HSE12 gives MnTiSb<sub>2</sub> (P-3m1) a transverse speed of sound in a polycrystal of 2.595 km/s and an elastic Debye temperature of 303.7 K.